Calculated properties

Measurements on BeSe (F-43m) find a cohesive energy of 725 kJ/mol (heats of formation). With diffusion Monte Carlo on cohesion (with LDA's fixed nodes), we obtain for zinc-blende beryllium selenide in F-43m a DMC cohesive energy of 3.96 eV/atom.
Calculations on the NaAgMoO4(001) surface in Imma (alt. termination) with r²SCAN (remark: may be polar) yield a surface energy of 0.9 J/m^2.